Simulation summary

r2SCANh run on monoclinic Li2Ni3RhO6 [C2/m] finished: band gap by r2SCANh = 1.11 eV, excess of the least direct gap over the band gap by r2SCANh = 0.06 eV
r2SCAN+rVV10 run on tetragonal AgBiOI2 [P4/nmm] finished: energy of formation = -0.74 eV/atom
r2SCAN+U run on VOF [Pmn21] finished: energy of formation = -2.85 eV/atom
r2SCAN+rVV10 run on monoclinic LiAlSbI7 [P21] finished: energy of formation = -0.70 eV/atom